Calculated properties

Calculations on Br3 I3 La2 in P-6 with PET-MAD-S 1.6 (machine-learned potential) yield a shear modulus (Hill average) of 14.10 GPa, a Young's modulus (Hill average) of 36.08 GPa, an elastic constant C11 of 37.72 GPa, an elastic constant C12 of 13.81 GPa, an elastic constant C13 of 26.11 GPa and an elastic constant C33 of 51.67 GPa. With LDA, we obtain for a sheet of Sb2Te3 (+0.5% biaxial strain in its plane) an ionization energy of 5.15 eV. Calculations on intermetallic SrPbSn in P6_3/mmc with PBEsol yield a volume of 33.5 Å³ per atom. With PBEsol, we obtain for HfPdAl in F-43m a density of states within about 0.2 eV of the Fermi level of 1.783 states/eV per atom and a mean Fermi velocity of 1.521 10⁵ m/s. With PBEsol, we obtain for C1 N1 Ti2 in Cmmm a density of states within about 0.4 eV of the Fermi level of 0.311 states/eV per atom. With r2SCAN, we obtain for Cs2MnSnTe4 in Fddd a hole mass (harmonic mean over directions) of 0.469 m_e and a largest spin moment on one atom of 4.356 μB. Calculations on Ta2O5 (tantala) in Cmmm (starting from the P2/m structure) with MACE-MPA-0 (machine-learned potential) yield a formation energy of -3.04 eV per atom. Experiment gives Ta2O5 (phase not stated) a formation enthalpy of -2050 kJ/mol, or -3.04 eV/atom (293 K). Calculations on the potassium sodium nickel fluoride KNaNiF4 in Fmm2 (at 5 GPa) with r2SCAN yield a magnetic moment of 0.00 μB per atom.